DFT results

formula	space group	system	theory	remark	result
Hf	P6$_{3}$/mmc, #194	vacancy-mediated migration of indium, replacing hafnium, with a hafnium-site vacancy as its partner	r2SCAN	not checked against measurements	migration energy in the (001) plane 1.10 eV; upper-bound activation energy for migration in three dimensions 1.13 eV; maximum saddle-point energy of the dopant-moving jumps, with the lowest dopant–vacancy pair as zero 1.10 eV; E$_{b}$(solute–vacancy), with E$_{b}$ > 0 for attraction 0.12 eV
clean amorphous Al$_{2}$O$_{3}$ with adsorbed ZrCl$_{4}$	-	intact molecule, surface coverage 0.90 nm^-2	ωB97M-V//r2SCAN+rVV10	not checked against measurements; one small patch, and a learned potential made the glass; at best metastable, as a reacted form is lower in r2SCAN+rVV10	electronic adsorption energy ΔE$_{ads}$, exothermic negative -3.16 eV
fluorinated m-HfO$_{2}$ (001) surface, bridging F density 7.6 nm⁻², following replacement of 1.9 O nm⁻² at 2 F per O	-	surface area of 1.05 nm² per cell	r2SCAN+rVV10	a rebuilt layer, which a real surface needn't reach; the starting surface has a lower form	total number of ruptured back bonds in the cell 4
rhombohedral AlLaO$_{3}$	-	fluorine–strontium defect pair (F$_{O}$–Sr$_{La}$), ground-state configuration in each charge state	HSEsol	rough, as the host's stress is far from linear; depends on the cell's size; not checked against measurements	defect relaxation volume in charge state +1 at E$_{F}$ = E$_{VBM}$ 0.9 Å³; relaxation volume for q = +1, E$_{F}$ at the CBM -0.9 Å³
Ag	Fm$\bar{3}$m, #225	Ca dissolved	optB86b-vdW on r2SCAN geometries	the same calculation in r2SCAN missed its lab check on differences between solutes	activation energy for vacancy-mediated diffusion at equilibrium, referenced to the most stable site 1.39 eV
amorphous GeO2	-	reaction Ge-O + HBr → Ge-Br + H-O of one molecule with one Ge-O bond, at one 1.75 Å bond picked as typical, with the attacked Ge bonded to 4 O, and the leaving O to 2 Ge at an angle of 135° to the bond	transition-state theory on r2SCAN+rVV10	not checked against measurements; a learned potential made the glass; other bonds change too; the highest of 2 saddles; rough, as the saddle's unstable mode wasn't resolved; the attacked bond doesn't fully break; no tunnelling or back reaction	pre-exponential factor including the ZPE term at 900 °C (log10 of the value in s⁻¹) 10.3
bixbyite In2O3	Ia-3	Mo on In's site next to a vacancy of In, on the In site with 6 O neighbours at a mean 2.19 Å and the In site with 6 O neighbours at a mean 2.19 Å, net spin 1 μB at charge +3 and 0 μB at charge +2	HISS	one charge is never the lowest (negative U); a lower electronic state was found; the host also self-traps holes; such values missed their lab check	vertical emission energy for radiative hole capture at charge state +2 0.31 eV; vertical photoionisation energy for hole release from charge state +3 3.51 eV
diffusive transport of aluminum along the Σ3[1$\bar{1}$0](111) symmetric tilt GB in iridium (fcc)	-	-	RPBE	the same calculation in r2SCAN missed its lab check	E$_{a}$ along [1$\bar{1}$0], with any defect formation energy included 3.40 eV; E$_{a}$ along [11$\bar{2}$], with any defect formation energy included 3.40 eV; activation energy in the easiest direction minus the bulk value -0.45 eV; activation enthalpy of s·δ·D$_{gb}$ relative to volume diffusion, lowest-energy direction -0.59 eV
P-4m2 InAlP$_{2}$ doped with 1.4×10^21 cm^-3 C on P sites (6.25% substitution)	-	periodically doped ordered alloy, neutral impurities, r2SCAN cell parameters from before doping, excluding SOC	LAK on r2SCAN geometries	not checked against measurements	Fermi level position below the valence band maximum 0.270 eV; ε$_{c}$ − ε$_{F}$ 2.577 eV
amorphous In-Ga-Zn oxide (In:Ga:Zn = 3:1:1)	-	In atom (bonded to 5 O; 3.67 Å from the defect) at an O vacancy holding one H (charge +1; as H on metal; the missing O was bonded to 1 In and 2 Ga; nearest metals Ga at 1.9 Å, Ga at 2.2 Å, In at 2.8 Å, In at 3.4 Å and In at 3.5 Å)	HSE06 on r2SCAN geometries	such values missed their lab check, which had only other elements; a learned potential made the glass	indium-115 quadrupolar coupling C_Q 71 MHz
amorphous In-Ga mixed oxide with a molar In-to-Ga ratio of 1:5	-	O atom (bonded to 3 Ga at 1.89 to 2.02 Å), quenched structure 8, no defects	r2SCAN with semicore states	such values missed their lab check; a learned potential made the glass	¹⁷O quadrupole coupling constant (C_Q) 4.91 MHz
B diffusion along the coincidence interface of Rh(111) with N-terminated wurtzite AlN(000-1)	-	matched at 4:3 surface cells, rotated by 30°, AlN strained by -0.1% and -0.1%	RPBE	the same calculation in r2SCAN missed its lab check; an idealized interface	E$_{a}$ along [$\bar{1}$01], with any defect formation energy included 1.36 eV; E$_{a}$ along [1$\bar{2}$1], with any defect formation energy included 1.36 eV; activation energy in the easiest direction minus the bulk value -0.68 eV; activation enthalpy of s·δ·D$_{gb}$ relative to volume diffusion, lowest-energy direction -1.03 eV